Calculated properties

| Formula | Space group | Case | Method | Remark | Result |
|---|---|---|---|---|---|
| baddeleyite-type hafnium oxide | - | Al–vacancy complex (Al_Hf–V_O), on the O site with 3 Hf neighbours at a mean 2.08 Å, net spin 0 μB at charge +1 and 1 μB at charge 0 | HISS | such values missed their lab check | vertical emission energy if radiative (electron capture at charge +1) 0.45 eV; vertical photoionization energy (electron release from charge 0) 2.94 eV |
| quartz (silica) | P3221 | Sn–H complex (Sn_Si–H_i), net spin 1 μB at charge 0 and 0 μB at charge -1 | r2SCAN meta-GGA | it has rearranged away from the named sites; such energies were too low in their lab check | vertical emission energy if radiative (electron capture at charge 0) 1.27 eV; vertical photoionization energy (electron release from charge -1) 4.41 eV; vertical emission energy if radiative (hole capture at charge -1) 2.20 eV; vertical photoionization energy (hole release from charge 0) 5.34 eV |
| β-silicon nitride | - | vacancy–H complex (V_Si–H_i), net spin 0 μB at charge +1 and 1 μB at charge 0, in a metastable form at charge 0 | HSE06 hybrid DFT | the same atoms are lower as another defect; such energies were too low in their lab check | vertical emission energy if radiative (electron capture at charge +1) 2.81 eV; vertical photoionization energy (electron release from charge 0) 5.52 eV; vertical emission energy if radiative (hole capture at charge 0) 0.25 eV; vertical photoionization energy (hole release from charge +1) 2.96 eV |
| cubic diamond (carbon) | - | divacancy (V2) (V_C–V_C), net spin 1 μB at charge +1 and 2 μB at charge 0 | DD-r2SCAN | the spin is unsure; such values missed their lab check | vertical emission energy if radiative (electron capture at charge +1) 4.60 eV; vertical photoionization energy (electron release from charge 0) 4.81 eV; vertical emission energy if radiative (hole capture at charge 0) 0.78 eV; vertical photoionization energy (hole release from charge +1) 0.99 eV |
| gallium arsenide (GaAs) | - | O–H complex (O_As–H_i), net spin 1 μB at charge +1 and 0 μB at charge 0, in a metastable form at charge 0 | DD-r2SCAN | one charge is never the lowest (negative U); it has rearranged away from the named sites; such values missed their lab check | vertical emission energy if radiative (electron capture at charge +1) 0.26 eV; vertical photoionization energy (hole release from charge +1) 1.09 eV |
| m-zirconia | - | Pt replacing Zr, net spin 0 μB at charge 0 and 1 μB at charge -1 | HISS | one charge is never the lowest (negative U); such values missed their lab check | vertical emission energy if radiative (electron capture at charge 0) 0.72 eV; vertical photoionization energy (electron release from charge -1) 3.98 eV |
| aluminum nitride (AlN) | - | P replacing N, net spin 0 μB at charge +2 and 1 μB at charge +1, in a metastable form at charge +2 | DD-r2SCAN | a lower electronic state was found; such values missed their lab check | vertical emission energy if radiative (electron capture at charge +2) 2.43 eV; vertical photoionization energy (hole release from charge +2) 4.22 eV |
| β-gallium oxide | C2/m | Hf–vacancy complex (Hf_Ga–V_Ga), on the Ga site with 4 O neighbours at a mean 1.84 Å and the Ga site with 4 O neighbours at a mean 1.84 Å, net spin 1 μB at charge -1 and 0 μB at charge -2, in a metastable form at charge -1 | HISS | it has rearranged away from the named sites; one charge is never the lowest (negative U); the host also self-traps holes; such values missed their lab check | vertical emission energy if radiative (hole capture at charge -2) 0.70 eV; vertical photoionization energy (hole release from charge -1) 3.65 eV |